First-principles data

| compound | space group | method | volume [Å³ per atom] |
|---|---|---|---|
| Pt2Cr3O7 | P3 | r²SCAN | 10.5 |